Calculations on the aqueous cleavage of the Ge-O bond of GeH2(GeH3)-OH (a cluster model of germanium) by acid hydrolysis with H3O⁺ (3 further explicit waters, etchant at 1 mol/L, associative path) with ωB97M-V/SMD//B3LYP-D4 (remark: this method missed its lab check; the change with temperature is unreliable; rough, as its top isn't a saddle) yield a largest free energy barrier at 80 °C measured from the reactants or any preceding minimum of 37.6 kJ mol⁻¹, a log10 k (Eyring, per bond, k in s⁻¹, 80 °C, 1 M etchant) of 7.3, a largest free energy barrier at 160 °C measured from the reactants or any preceding minimum of 51.1 kJ mol⁻¹ and a log10 k (Eyring, per bond, k in s⁻¹, 160 °C, 1 M etchant) of 6.8.

Calculations on the reaction Ru(CH2CHCH2)2(cod)* → Ru(CH2CHCH2)(CH2CHCH)(cod)* + H* on Ru(0001) precovered with 7.5 O per nm² (1.59 nm² cell, cod: 1,5-cyclooctadiene) with rev-vdW-DF2 (remark: this method missed its lab check on clean surfaces' barriers; any barrier to entering the layer is left out) yield a transition-state energy referenced to the vapour-phase reactant of -0.82 eV.